We ran ωB97X-D3(BJ) on gaseous ZrCl4(PMe3)⁺ (doublet, cation of: tetrachloro(trimethylphosphine)zirconium) and found that its largest Cl–Zr–P bond angle is 179 deg.